crystal  case  functional  remark  result
4H-SiC(000-1) with H on all other sites  reaction H(g) + Cl* → HCl(g) (abstraction by a radical) at a surface C atom, co-adsorbed H on an adjacent C, slab supercell with 0.98 nm² surface area per side  RPBE//r²SCAN+rVV10  not checked against measurements  adsorption energy before reaction (negative if bound) 0.04 eV; reaction energy (from the separated reactants to the separated products) -1.27 eV; reaction energy (from the separated reactants to the adsorbed products, before desorption) -1.20 eV; desorption energy of the gaseous product -0.07 eV
gaseous Zn(OH)(acac)  name: (acetylacetonato)(hydroxo)zinc  binary-encounter-Bethe (BEB) theory on Hartree-Fock orbitals with an ωB97M-V threshold  not checked against measurements  total electron-impact ionization cross section at 10 eV 0.147 Å²; total electron-impact ionization cross section at 12 eV 0.490 Å²; total electron-impact ionization cross section at 15 eV 1.52 Å²; total electron-impact ionization cross section at 20 eV 4.53 Å²; total electron-impact ionization cross section at 30 eV 9.80 Å²; total electron-impact ionization cross section at 50 eV 15.0 Å²
anatase TiO₂(001) bearing 4.7 terminal OH groups per nm², after uptake of 3.1 HF per nm²  removal of one surface atom as H2O(g), 1.28 nm^2 surface supercell  RPBE//r²SCAN+rVV10  not checked against measurements; an upper bound  removal energy (at the easiest site found, with any ligands taken from the surface) 0.32 eV
ZnO:Si (P63mc, [Si] = 1.2×10²¹ cm⁻³, 2.78% of Zn sites)  periodic charge-neutral doping, pristine r2SCAN lattice constants, SOC not included  DFT (r2SCAN)  not checked against measurements  Fermi level above the conduction band edge (undoped host with as many electrons in rigid bands) 1.677 eV; density of states at the Fermi level (undoped host with as many electrons in rigid bands) 3.1e+21 per eV per cm³